Q: What does r2SCAN meta-GGA give for BaAg2GaO4 (I222)?
A: The formation energy is -1.47 eV per atom.

Q: What does r2SCAN+rVV10 give for monoclinic Bi2 In1 Se6 Tl3 (No. 12)?
A: The formation energy is -0.55 eV per atom.

Task: estimate the r2SCAN meta-GGA result for La2Pt4AlSi3 (P-4m2).
Answer: formation energy -1.20 eV per atom

Task: estimate the r2SCAN+U result for trigonal O8 P2 Rb1 U1 (No. 164).
Answer: formation energy -2.82 eV per atom

Q: What does r2SCAN meta-GGA give for TaOsSb (F-43m)?
A: The formation energy is -0.34 eV per atom.

Q: What does r2SCAN meta-GGA give for monoclinic Ba3 In3 Pt1 (No. 12)?
A: The formation energy is -0.65 eV per atom.

Q: What does r2SCAN+rVV10 give for orthorhombic Cs1 K1 Po1 (No. 62)?
A: The formation energy is -1.14 eV per atom.

Q: What does r2SCAN meta-GGA give for monoclinic As1 Ba1 Pt2 Sb1 (No. 11)?
A: The formation energy is -0.91 eV per atom.

Task: estimate the r2SCAN meta-GGA result for monoclinic Ni5 Rh4 Zn1 (No. 12).
Answer: formation energy -0.03 eV per atom

Task: estimate the r2SCAN+rVV10 result for monoclinic Ce2 Mn1 S6 Tl2 (No. 12).
Answer: formation energy -1.38 eV per atom

Task: estimate the r2SCAN+U result for orthorhombic Ag1 Mn1 O3 (No. 65).
Answer: formation energy -1.15 eV per atom

Task: estimate the r2SCAN meta-GGA result for orthorhombic C1 Co2 Ge1 Sc1 (No. 63).
Answer: formation energy -0.39 eV per atom

Q: What does r2SCAN+U+rVV10 give for CuMnCl5 (C2/c)?
A: The formation energy is -0.98 eV per atom.

Q: What does r2SCAN meta-GGA give for Th2Ni17-type Lu₂Co₁₇?
A: The formation energy is -0.08 eV per atom.

Q: What does r2SCAN meta-GGA give for orthorhombic Rh1 Si3 Y1 (No. 65)?
A: The formation energy is -0.77 eV per atom.

Q: What does r2SCAN meta-GGA give for orthorhombic Sb1 Ta2 V1 (No. 40)?
A: The formation energy is -0.17 eV per atom.

Q: What does r2SCAN+rVV10 give for triclinic C₁₅H₁₀ClNO (No. 2)?
A: The formation energy is -0.01 eV per atom.

Task: estimate the r2SCAN meta-GGA result for monoclinic Ga1 Mg8 Pd2 (No. 8).
Answer: formation energy -0.33 eV per atom

Task: estimate the r2SCAN+U result for orthorhombic Br6 Ce4 Si1 (No. 55).
Answer: formation energy -1.90 eV per atom

Q: What does r2SCAN meta-GGA give for hexagonal Ba3 In3 Pd1 Sn2 (No. 189)?
A: The formation energy is -0.63 eV per atom.

Q: What does r2SCAN+rVV10 give for orthorhombic Ba2 Sb1 (No. 63)?
A: The formation energy is -1.06 eV per atom.

Q: What does r2SCAN+rVV10 give for trigonal Bi2 Mg2 Y1 (No. 164)?
A: The formation energy is -0.51 eV per atom.

Q: What does r2SCAN meta-GGA give for orthorhombic Al5 Ca2 Pt3 (No. 36)?
A: The formation energy is -0.93 eV per atom.

Q: What does r2SCAN meta-GGA give for orthorhombic Cu1 Rh1 Se4 Sn1 (No. 74)?
A: The formation energy is -0.48 eV per atom.